[transition-state theory on r2SCAN+rVV10] bare (110) face of tungsten, SiH3(NSi2H6) adsorbed on a full inhibitor layer of (dimethylamino)trimethylsilane (bound by SiMe3(NMe2) → SiC5H14N* + ½ H2; 2.0 per nm²), less one molecule per cell,, 1.48 nm² cell (remark: not checked against measurements; with estimated vibrations): Ea(molecular desorption, 250 °C) in the Arrhenius rate law = 6.97 eV, log10 of the pre-exponential for desorption of the adsorbed molecule without reaction, in s⁻¹, at 250 °C = 21.6, common logarithm of k_des in s⁻¹ for the molecularly adsorbed species leaving intact at 150 °C = -61.5, common logarithm of k_des in s⁻¹ for the molecularly adsorbed species leaving intact at 250 °C = -45.6, common logarithm of k_des in s⁻¹ for the molecularly adsorbed species leaving intact at 350 °C = -34.9
[transition-state theory on HSE06-D3(BJ)//r2SCAN+rVV10] a-Si3N4 surface bearing 4.3 NH2 groups and 4.3 NH groups per nm², (cyclopentadienyl)tris(dimethylamido)hafnium adsorbed on a full inhibitor layer of pivalic acid (bound by tBuCOOH + NH2* → C5H9O2* + NH3; 3.4 per nm²), less one molecule per cell,, 1.16 nm² cell (remark: not checked against measurements; one patch of a glass that a learned potential made; the slab has a lower form; with estimated vibrations): Ea(molecular desorption, 250 °C) in the Arrhenius rate law = 0.75 eV, common logarithm of k_des in s⁻¹ for the molecularly adsorbed species leaving intact at 150 °C = 10.2, common logarithm of k_des in s⁻¹ for the molecularly adsorbed species leaving intact at 250 °C = 11.9, common logarithm of k_des in s⁻¹ for the molecularly adsorbed species leaving intact at 350 °C = 13.0